DFT results

r2SCAN + spin-orbit coupling gives mobile electrons in cubic Mg5Pd10Si16 (space group F-43m, cubic) (remark: The undoped crystal's own electrons and holes change the coefficient by 10 μV/K or more up to 10²¹ per cm³ at 300 K, up to 10²¹ at 600 K and up to 10²¹ at 900 K, and the second set's often at heavier doping and lower temperature too. Those values hang on the overlap, and on giving electrons and holes the same relaxation time. HSE06 gives these bands no gap) a Seebeck coefficient at 900 K (doping 1e+18 per cm³) of -44 μV/K, a Seebeck coefficient at 900 K (doping 1e+19 per cm³) of -44 μV/K, a Seebeck coefficient at 900 K (doping 1e+20 per cm³) of -45 μV/K and a Seebeck coefficient at 900 K (doping 1e+21 per cm³) of -44 μV/K. HSE06 + spin-orbit coupling predicts that mobile electrons in rhombohedral tricalcium divanadate (Ca3V2O8) (space group R-3m, rhombohedral) has a Seebeck coefficient at 900 K (doping 1e+18 per cm³) of -803 μV/K, a Seebeck coefficient at 900 K (doping 1e+19 per cm³) of -604 μV/K, a Seebeck coefficient at 900 K (doping 1e+20 per cm³) of -406 μV/K and a Seebeck coefficient at 900 K (doping 1e+21 per cm³) of -210 μV/K. HSE06 + spin-orbit coupling gives mobile electrons in monoclinic Cu2InGaTe2Se2 (space group C2, monoclinic) a Seebeck coefficient at 900 K (doping 1e+18 per cm³) of -364 μV/K, a Seebeck coefficient at 900 K (doping 1e+19 per cm³) of -192 μV/K and a Seebeck coefficient at 900 K (doping 1e+20 per cm³) of -109 μV/K. HSE06 + spin-orbit coupling gives mobile holes (h⁺) in monoclinic LaGaTiO5 (space group C2/c, monoclinic) a Seebeck coefficient at 900 K (doping 1e+18 per cm³) of 821 μV/K, a Seebeck coefficient at 900 K (doping 1e+19 per cm³) of 623 μV/K, a Seebeck coefficient at 900 K (doping 1e+20 per cm³) of 424 μV/K and a Seebeck coefficient at 900 K (doping 1e+21 per cm³) of 228 μV/K. HSE06 + spin-orbit coupling gives mobile holes (h⁺) in rhombohedral As2SeS2 (space group R-3m, rhombohedral) a Seebeck coefficient at 900 K (doping 1e+18 per cm³) of 694 μV/K, a Seebeck coefficient at 900 K (doping 1e+19 per cm³) of 556 μV/K, a Seebeck coefficient at 900 K (doping 1e+20 per cm³) of 359 μV/K and a Seebeck coefficient at 900 K (doping 1e+21 per cm³) of 171 μV/K. r2SCAN + spin-orbit coupling gives mobile holes (h⁺) in trigonal Sr2CaO3 (space group P-3m1, trigonal) a Seebeck coefficient at 900 K (doping 1e+18 per cm³) of 861 μV/K, a Seebeck coefficient at 900 K (doping 1e+19 per cm³) of 662 μV/K, a Seebeck coefficient at 900 K (doping 1e+20 per cm³) of 465 μV/K and a Seebeck coefficient at 900 K (doping 1e+21 per cm³) of 271 μV/K. r2SCAN + spin-orbit coupling predicts that mobile holes (h⁺) in monoclinic SVPO (Ag2VO2(PO4)) (space group C2/m, monoclinic) (remark: The holes are so heavy that they may hop rather than move in bands, which the calculation assumes) has a Seebeck coefficient at 900 K (doping 1e+18 per cm³) of 821 μV/K, a Seebeck coefficient at 900 K (doping 1e+19 per cm³) of 623 μV/K, a Seebeck coefficient at 900 K (doping 1e+20 per cm³) of 425 μV/K and a Seebeck coefficient at 900 K (doping 1e+21 per cm³) of 227 μV/K. r2SCAN + spin-orbit coupling gives mobile holes (h⁺) in tetragonal Cu2InGaS4 (space group I-42m, tetragonal) (remark: The undoped crystal's own electrons and holes change the coefficient by 10 μV/K or more up to 10¹⁸ per cm³ at 600 K and up to 10¹⁹ at 900 K, and the second set's often at heavier doping and lower temperature too. Those values, of which some even have their sign reversed, hang on the gap, and on giving electrons and holes the same relaxation time. r2SCAN usually makes a gap too narrow. HSE06 gives these bands a gap of 1.42 eV) a Seebeck coefficient at 900 K (doping 1e+18 per cm³) of -127 μV/K, a Seebeck coefficient at 900 K (doping 1e+19 per cm³) of 438 μV/K, a Seebeck coefficient at 900 K (doping 1e+20 per cm³) of 361 μV/K and a Seebeck coefficient at 900 K (doping 1e+21 per cm³) of 183 μV/K.